An O_i-V_Ca pair in Al2Ca intermetallic (space group Fd-3m) was studied in RPBE (remark: not checked against measurements), where its formation energy relative to that of O's most stable site (extreme Al-rich limit, where a native defect costs no energy) equals 0.45 eV, its formation energy relative to that of O's most stable site (extreme Ca-rich limit, where a native defect costs no energy) equals 2.40 eV and its formation energy relative to that of O's most stable site (chemical potentials midway between their two extremes) equals 1.43 eV.
An O_i-V_Zr pair in Zr3Al intermetallic (space group Pm-3m) was studied in DFT (PBEsol) (remark: not checked against measurements), where its formation energy relative to that of O's most stable site (extreme Zr-rich limit, where a native defect costs no energy) equals 1.93 eV, its formation energy relative to that of O's most stable site (extreme Al-rich limit, where a native defect costs no energy) equals 1.50 eV and its formation energy relative to that of O's most stable site (chemical potentials midway between their two extremes) equals 1.71 eV.
Off-center O on Si's site in HfSi2 (space group Cmcm) (the 4c Si site whose nearest neighbor is Si at 2.39 Å) was studied in DFT (r2SCAN) (remark: not checked against measurements), where its formation energy relative to that of O's most stable site (extreme Si-rich limit, where a native defect costs no energy) equals 0.57 eV.